Simulation summary

r2SCAN-D4/SMD//B3LYP-D4 with 12 explicit outer waters gives the reaction of [Ca(H$_2$O)$_8$]²⁺ with SO$_4$²⁻ in water to give [Ca(SO$_4$)(H$_2$O)$_7$] and H$_2$O (ligand, in any protonation state: sulfate) (remark: the same calculation in ωB97M-V/SMD missed its lab check; the method's mean absolute error on like measurements is 2.9 log units) a base-10 logarithm of the binding constant K at 25 °C of 4.7. LAK on r2SCAN geometries gives a metal with a share of the trapped electrons at an O vacancy holding one H (charge -1; with two electrons trapped on metals) in In-Ga-O in the amorphous phase (In:Ga at. ratio 3:1) (remark: such values missed their lab check, which had only other elements; a learned potential made the glass; most sites may ionize in a larger cell; some sites aren't minima in HSE06; some sites include a lasting rearrangement of the glass; most sites are probably less stable than at charge +1) a ¹¹⁵In C_Q magnitude (mean of 25 In sites) of 258 MHz, a ¹¹⁵In C_Q magnitude (min. of 25 In sites) of 77 MHz, a ¹¹⁵In nuclear quadrupole coupling constant C_Q (absolute value, maximum over 25 indium sites) of 495 MHz, a SD (1σ) of abs(C_Q) for ¹¹⁵In over 25 In sites of 102 MHz, a mean magnitude of the ¹¹⁵In quadrupolar coupling constant C_Q over the 3 sites coordinated by 3 O of 345 MHz and a mean magnitude of the ¹¹⁵In quadrupolar coupling constant C_Q over the 14 sites coordinated by 4 O of 263 MHz.